DFT results

crystal, case, method, remark, result
SiO2 on Si(001), "Si atom (bonded to 1 O at 1.63 Å, 1 F at 1.77 Å and 2 Si at 2.32 Å; bonded to the added F; 1.1 Å into the Si from the interface) at a regular Si-Si bond with added F (charge +1; 0.2 Å into the amorphous SiO2 from the interface) in a stack", PBEsol ΔSCF on HSE06 geometries, atoms' shifts narrowly missed their lab check; one small model of the interface; the frozen core made Si's shifts 12% too large in test molecules, Si 2p core-level shift relative to the same atom in the defect-free structure 1.66 eV; initial-state Si 2p binding energy shift relative to the same atom in the defect-free structure 1.63 eV; final-state contribution to the Si 2p core-level shift relative to the same atom without the defect 0.03 eV
SiO2/4H-SiC(11-20), added Si atom (bonded to 2 O at 1.60 to 1.77 Å and 2 C at 1.71 to 1.89 Å; 0.3 Å into the 4H-SiC from the interface) at Si on C's site (charge +2; 0.3 Å into the 4H-SiC from the interface) in a stack, r2SCAN ΔSCF on HSE06 geometries, atoms' shifts narrowly missed their lab check; one small model of the interface; includes a wider rearrangement of the stack; atoms move off their sites; the frozen core made Si's shifts 12% too large in test molecules, Si 2p CLS vs. the mean BE inside defect-free 4H-SiC 1.62 eV